Simulation summary

the (11-20) Y3Sb2Se surface in No. 164 (film thickness 8.5 Å) was studied in DFT-r2SCAN, where its ⟨d_NN⟩ equals 2.924 angstrom, its slab thickness d between the centres of the outermost atoms equals 6.975 angstrom and its shortest interatomic distance equals 2.808 angstrom.
the (110) Ru3PtGeSi3 surface in No. 99 (film thickness 6.3 Å) was studied in DFT-r2SCAN, where its ⟨d_NN⟩ equals 2.458 angstrom, its slab thickness d between the centres of the outermost atoms equals 5.011 angstrom and its shortest interatomic distance equals 2.375 angstrom.
The (10-11) face of Ta7Cr6 intermetallic in No. 166 (film thickness 4.2 Å) was studied in DFT-r2SCAN, where its ⟨d_NN⟩ equals 2.385 angstrom, its slab thickness d between the centres of the outermost atoms equals 3.252 angstrom and its shortest interatomic distance equals 2.130 angstrom.
Within DFT-r2SCAN, the (110) surface of Rb2RhCo2S4 in Fmmm (4.9 Å film) is found to have a ⟨d_NN⟩ of 2.407 angstrom, a slab thickness d between the centres of the outermost atoms of 5.459 angstrom and a shortest interatomic distance of 2.106 angstrom.